Simulation summary

Q: What does PBEsol ΔSCF on r²SCAN+rVV10 geometries give for an F atom (bonded to Xe, and to Hf of the surface) of intact adsorbed XeF2 on clean m-HfO2(001) (coverage 0.95 per nm²) (remark: not checked against measurements; the surface is metastable, as it has a lower form; at best metastable, as a reacted form is lower; less sure, as electrons probably drifted into a level that the hole pulls down)?
A: The EB(F 1s) − EB(F 1s, F bonded to Xe in XeF2 gas) is -0.37 eV.